Computed values

Crystal, Space group, Method, Result
hexagonal CsNpS₂, P6₃/mmc, HSE06, computed band gap 1.25 eV
Fe2OCl2, Fddd, r2SCAN+U, volume 17.0 Å³/atom
Co2FeSnO6, R3, r2SCAN+U, "sizes of spin moments (with spin-orbit coupling, Fe) 3.97 μB; net spin moment (with spin-orbit coupling) 2.00 μB per formula unit"
KBrF, I4/mmm, HSE06, computed band gap 3.19 eV